{"formula": "V6TaMn", "sg": "Cmmm, #65", "xc": "GGA-PBEsol", "volume [Å³/atom]": 13.2}